Computed values

We ran SCAN on Sn7Si (space group P3m1) (-0.75% biaxial strain in the (0001) plane) and found that its strain energy is 1.267 meV atom⁻¹ and its average in-plane stress (σ_xx + σ_yy)/2 (tensile > 0) is -0.813 GPa.
We ran DFT-PBEsol on hexagonal-diamond Ge (uniaxially strained by +1% along [11-20], zero transverse strain) and found that its strain energy is 0.952 meV atom⁻¹ and its uniaxial stress σ (positive in tension) is 1.279 GPa.
We ran PET-OMat-S+D3(BJ) (machine-learned potential) on SnPt2S3Se3 (space group P3m1) (+1.5% axial strain in the [11-20] direction) (remark: doubtful: it relaxed to a cell whose proportions differ from the given one's by over 8%) and found that its strain energy is 1.755 meV atom⁻¹ and its uniaxial stress σ (positive in tension) is 1.853 GPa.
We ran MACE-MPA-0 (machine-learned potential) on GeScSbTe4 (space group I-4m2) (+1.5% axial strain in the [001] direction) and found that its strain energy is 1.547 meV atom⁻¹ and its uniaxial stress σ (positive in tension) is 1.038 GPa.
We ran MACE-MPA-0 (machine-learned potential) on ordered SnS1.25Se0.75 (space group R3m) (+1.6% (0001) biaxial strain) and found that its strain energy is 3.191 meV atom⁻¹ and its average in-plane stress (σ_xx + σ_yy)/2 (tensile > 0) is 1.251 GPa.
When HfZrO4 (space group P21/m) (-1% biaxial strain in the (001) plane) is calculated with DFT-PBEsol, the strain energy is 2.339 meV atom⁻¹ and the average in-plane stress (σ_xx + σ_yy)/2 (tensile > 0) is -3.242 GPa.
We ran DFT-PBEsol on ordered CsCl0.2Br0.8 (space group I4/m) (under +4.5% shear between [100] and [001]) and found that its strain energy is 0.898 meV atom⁻¹ and its shear stress τ is 0.141 GPa.
We ran DFT-PBEsol on gamma-Zn3P2O8 (under +1.5% shear between [001] and [010]) and found that its strain energy is 0.217 meV atom⁻¹ and its shear stress τ is 0.486 GPa.
When Rh5B4 (space group P63/mmc) (-1.2% biaxial strain in the (10-10) plane) is calculated with PET-MAD-S 1.6 (machine-learned potential), the strain energy is 2.922 meV atom⁻¹ and the average in-plane stress (σ_xx + σ_yy)/2 (tensile > 0) is -3.657 GPa.
When zinc-blende AlAs (space group F-43m) (+1.5% uniaxial strain along [111], other dimensions held) is calculated with MACE-MPA-0 (machine-learned potential), the strain energy is 2.422 meV atom⁻¹ and the uniaxial stress σ (positive in tension) is 2.190 GPa.
We ran MACE-MPA-0+D3(BJ) (machine-learned potential) on TaIrTe4 (space group Pmn21) (+1% biaxial strain in the (001) plane) and found that its strain energy is 2.179 meV atom⁻¹ and its average in-plane stress (σ_xx + σ_yy)/2 (tensile > 0) is 1.344 GPa.
When epsilon-Bi2O3 (space group Pccn) (-1% (100) biaxial strain) is calculated with PBE+D3, the strain energy is 0.951 meV atom⁻¹ and the average in-plane stress (σ_xx + σ_yy)/2 (tensile > 0) is -0.837 GPa.
We ran DFT-PBEsol on a two-dimensional structure of SnS2 (+3% equibiaxial in-plane strain) and found that its strain energy is 18.08 meV atom⁻¹ and its average in-plane stress (tensile positive) is 2.392 N/m.
We ran MEAM (force field) on MnFe3 (space group P4/mmm) (+1% (100) biaxial strain) and found that its strain energy is 1.532 meV atom⁻¹ and its average in-plane stress (σ_xx + σ_yy)/2 (tensile > 0) is 2.075 GPa.
When Pb3Zr2TiO9 (space group Pm) (+1.6% biaxial strain in the (010) plane, other dimensions held) is calculated with DFT-r2SCAN, the strain energy is 5.211 meV atom⁻¹ and the average in-plane stress (σ_xx + σ_yy)/2 (tensile > 0) is 3.893 GPa.
We ran MACE-MPA-0 (machine-learned potential) on wurtzite AlN (-1% (0001) biaxial strain) and found that its strain energy is 2.967 meV atom⁻¹ and its average in-plane stress (σ_xx + σ_yy)/2 (tensile > 0) is -4.543 GPa.
We ran MACE-MPA-0 (machine-learned potential) on ScGe (space group Cmcm) (-0.5% (100) biaxial strain) and found that its strain energy is 0.535 meV atom⁻¹ and its average in-plane stress (σ_xx + σ_yy)/2 (tensile > 0) is -0.900 GPa.
When VW3CN3 (space group P3m1) (under +0.75% shear between [11-20] and [1-100]) is calculated with PET-MAD-S 1.6 (machine-learned potential), the strain energy is 0.187 meV atom⁻¹ and the shear stress τ is 1.076 GPa.
We ran MACE-MPA-0 (machine-learned potential) on ordered HgS0.5Te0.5 (space group P-4m2) (-1% (001) biaxial strain) and found that its strain energy is 0.740 meV atom⁻¹ and its average in-plane stress (σ_xx + σ_yy)/2 (tensile > 0) is -0.370 GPa.
When Ti3MoCN (space group Imm2) (-3% axial strain in the [010] direction) is calculated with CHGNet 0.3.0 (machine-learned potential), the strain energy is 8.984 meV atom⁻¹ and the uniaxial stress σ (positive in tension) is -7.827 GPa.
We ran MACE-MPA-0 (machine-learned potential) on Au4Zn (space group R-3m) (+2.4% (0001) biaxial strain) and found that its strain energy is 6.115 meV atom⁻¹ and its average in-plane stress (σ_xx + σ_yy)/2 (tensile > 0) is 2.165 GPa.
We ran PET-OMat-S (machine-learned potential) on ScRu2 (space group P63/mmc) (+2.25% (10-10) biaxial strain) and found that its strain energy is 10.36 meV atom⁻¹ and its average in-plane stress (σ_xx + σ_yy)/2 (tensile > 0) is 4.352 GPa.
When trigonal Te (space group P3221) (+1.2% uniaxial strain along [0001]) is calculated with rev-vdW-DF2, the strain energy is 0.678 meV atom⁻¹ and the uniaxial stress σ (positive in tension) is 0.536 GPa.
When CsCl-type YRh (uniaxially strained by -2.25% along [001], zero transverse strain) is calculated with PET-OMAD-S (machine-learned potential), the strain energy is 4.483 meV atom⁻¹ and the uniaxial stress σ (positive in tension) is -3.383 GPa.
We ran MACE-MPA-0+D3(BJ) (machine-learned potential) on ordered In0.75Al0.25Sb0.5As0.5 (space group C2) (+1.6% (100) biaxial strain) and found that its strain energy is 2.419 meV atom⁻¹ and its average in-plane stress (σ_xx + σ_yy)/2 (tensile > 0) is 0.801 GPa.
We ran GFN1-xTB (tight binding) on ordered Ge0.4Si0.6 (space group R3m) (-1.2% (0001) biaxial strain) and found that its strain energy is 3.394 meV atom⁻¹ and its average in-plane stress (σ_xx + σ_yy)/2 (tensile > 0) is -2.050 GPa.
We ran DFT-r2SCAN on cristobalite-type BPO4 (space group I-4) ((001)-plane biaxial strain: +2.25%, cell clamped out of plane) and found that its strain energy is 2.718 meV atom⁻¹ and its average in-plane stress (σ_xx + σ_yy)/2 (tensile > 0) is 2.509 GPa.
When rutile SnO2 (+0.8% (001) biaxial strain) is calculated with DFT (LDA), the strain energy is 1.446 meV atom⁻¹ and the average in-plane stress (σ_xx + σ_yy)/2 (tensile > 0) is 2.446 GPa.
When rhombohedral BaTiO3 (space group R3m) (-0.8% (0001) biaxial strain) is calculated with DFT-PBE, the strain energy is 1.687 meV atom⁻¹ and the average in-plane stress (σ_xx + σ_yy)/2 (tensile > 0) is -2.357 GPa.
We ran DFT-PBEsol on Li2SrNb2O7 (space group I4/mmm) ((001)-plane biaxial strain: +3%, cell clamped out of plane) and found that its strain energy is 24.78 meV atom⁻¹ and its average in-plane stress (σ_xx + σ_yy)/2 (tensile > 0) is 10.96 GPa.
When ordered Sn0.3Ge0.7 (space group R3m) (+1.5% (0001) biaxial strain) is calculated with PET-OMat-S (machine-learned potential), the strain energy is 3.727 meV atom⁻¹ and the average in-plane stress (σ_xx + σ_yy)/2 (tensile > 0) is 1.417 GPa.
We ran DFT-PBEsol on ordered RuGe0.75Sn0.25 (space group R3) ((0001)-plane biaxial strain: +2.4%, cell clamped out of plane) and found that its strain energy is 20.80 meV atom⁻¹ and its average in-plane stress (σ_xx + σ_yy)/2 (tensile > 0) is 9.323 GPa.